Computed values

ZnCdGa$_{4}$O$_{8}$ (C2/m) / HSE06 / mean distance from Zn to its 6 nearest neighbours: 2.106 Å / mean distance from Cd to its 6 nearest neighbours: 2.203 Å
CaZnMg$_{2}$O$_{4}$ (Pmm2) / r²SCAN / mean distance from Zn to its 6 nearest neighbours: 2.211 Å